First-principles data

gaseous YH(OiPr)2⁺, doublet, rearranged, cation of: hydridodiisopropoxoyttrium by ωB97X-D3(BJ) -> shortest Y-H distance 2.936 Å, shortest Y-O distance 1.928 Å
the aqueous cleavage of the Si-N bond of SiF3-NHSiH3 (a cluster model of silicon nitride) by water, no further explicit waters, etchant at 1 mol/L, an alternative to the lowest path found, associative path by r2SCAN-D4/SMD//B3LYP-D4 (remark: this method missed its lab check; ωB97M-V's Si-N barriers are far below those from measured etch rates) -> Gibbs energy barrier at 25 °C (largest rise from the reactants or any minimum reached first) 93.0 kJ/mol
GaSb [F-43m], in shear on (111) along [1-10], other stresses relaxed by RPBE (remark: not checked against measurements) -> engineering shear strain at the peak stress 28 %
RhCl(CO)2* → RhCl(CO)* + CO* on Rh(211) precovered with 11.2 H atoms/nm², simulation cell of 1.07 nm² in the surface plane by r2SCAN+rVV10//rev-vdW-DF2 (remark: the same calculation in rev-vdW-DF2 missed its lab check on clean surfaces' barriers; the barrier may be too high, as the path starts above the reactants' lowest state; any barrier to entering the layer is left out; the slab's lower magnetic state isn't used) -> energy of the transition state relative to the gas-phase reactant -4.00 eV